## AuCuSn₂ [P3m1, no. 156], Cd substitutional on Sn (CdSn) (site 1 of 8), 1 in 24
DFT-PBEsol results
remark: doubtful
ΔE_sub: 0.25 eV

## V2Ir3Zn [P4/mmm], Al substituting for Zn, 1 in 4
PET-OMAD-S (machine-learned potential) results
ΔE_sub: -1.24 eV

## Cr₂Co [I4/mmm, no. 139], Mn substitutional on Co (MnCo), 1 in 9
PET-OMat-S (machine-learned potential) results
ΔE_sub: 0.37 eV

## Cu₂NiAsS₄ [I-42m, no. 121], Mg substitutional on Ni (MgNi), 1 in 4
DFT-PBEsol results
ΔE_sub: -1.69 eV

## Ca₃Hf₂TaN₆ [C2/m, no. 12], Sn substitutional on Hf (SnHf), 1 in 6
DFT (LDA) results
remark: doubtful: it includes the strain energy of another functional's geometry
ΔE_sub: 5.73 eV

## TaNi₂Te₃, Mn substitutional on Ni (MnNi) (9-fold site) in a sheet, 1 in 12
DFT-r2SCAN results
ΔE_sub: 0.47 eV

## D022 niobium trialuminide, Hg substitutional on Al (HgAl) (site 2 of 2), 1 in 27
r2SCAN+D3(BJ) results
remark: doubtful: it includes the strain energy of another functional's geometry
ΔE_sub: 1.34 eV

## K₄ZnAsP [R3m, no. 160], Cs substitutional on K (CsK) (next to 3 As, 6 K and 1 P), 1 in 16
optB88-vdW results
remark: doubtful: it includes the strain energy of another functional's geometry
ΔE_sub: 0.06 eV

## antiperovskite Sr₃SnO, P substitutional on O (PO), 1 in 7
r2SCAN+D3(BJ)-ATM results
ΔE_sub: 5.13 eV

## Cd₆ZnS₂Se₅ [R3m, no. 160], Ga substitutional on Cd (GaCd) (site 1 of 6), 1 in 24
PET-OMat-S+D3(BJ) (machine-learned potential) results
ΔE_sub: 0.21 eV

## KTe [P-62m], Rb substituting for K (site 1 of 2), 1 in 18
r2SCAN+rVV10 results
remark: doubtful: it includes the strain energy of another functional's geometry
ΔE_sub: 0.02 eV

## InGa₅Se₂S₄ [Cm, no. 8], Br substitutional on Se (BrSe) (site 2 of 2), 1 in 6
r2SCAN+D3(BJ) results
ΔE_sub: 1.52 eV

## SnGe₂Si₄ [P1, no. 1], Tl substitutional on Sn (TlSn) (next to 1 Ge, 1 Si and 2 Sn), 1 in 4
MACE-MPA-0 (machine-learned potential) results
ΔE_sub: 0.68 eV

## Ca₃In₄Ge₂ [P31m, no. 157], Al substitutional on In (AlIn) (12-fold site), 1 in 12
vdW-DF3-opt2 results
remark: doubtful: it includes the strain energy of another functional's geometry
ΔE_sub: 0.08 eV

## Ba₃In₂Sn₃ [P2₁/m, no. 11], Al substitutional on Sn (AlSn) (9-fold site), 1 in 12
PET-OMat-S (machine-learned potential) results
ΔE_sub: 1.10 eV

## BaBi2F12 [P-1], Cl substituting for F (site 4 of 6), 1 in 24
HSE06+D3(BJ) results
remark: doubtful: it includes the strain energy of another functional's geometry
ΔE_sub: 1.57 eV

## La₂SnI₂ [R-3m, no. 166], Y substitutional on La (YLa), 1 in 14
r2SCAN+rVV10 results
ΔE_sub: 0.27 eV

## In₄Ga₃P₃As₄ [Cm, no. 8], Zn substitutional on In (ZnIn) (next to 3 As and 1 P), 1 in 12
DFT (LDA) results
remark: doubtful: it includes the strain energy of another functional's geometry
ΔE_sub: 0.26 eV

## SrAgO2 [C2/m], Pt substituting for Ag (10-fold site), 1 in 6
optB88-vdW results
remark: doubtful: it includes the strain energy of another functional's geometry
ΔE_sub: -0.70 eV

## In₆AlN₇ [R3m, no. 160], Ga substitutional on Al (GaAl), 1 in 4
GAM results
remark: doubtful: it includes the strain energy of another functional's geometry
ΔE_sub: 0.20 eV

## AlB2-type TiB2 [P6/mmm], Ir substituting for Ti, 1 in 8
MACE-MPA-0 (machine-learned potential) results
ΔE_sub: 4.19 eV

## RuCd₂C₆N₆ [P-31m, no. 162], As substitutional on N (AsN), 1 in 18
PET-OMat-S (machine-learned potential) results
ΔE_sub: 3.33 eV

## Mg₄RhGa [I4/mcm, no. 140], Pb substitutional on Ga (PbGa), 1 in 4
AM05 results
remark: doubtful: it includes the strain energy of another functional's geometry
ΔE_sub: 0.72 eV

## TaMo₄CN₄ [P3m1, no. 156], O substitutional on C (OC), 1 in 4
DFT-PBEsol results
ΔE_sub: -0.41 eV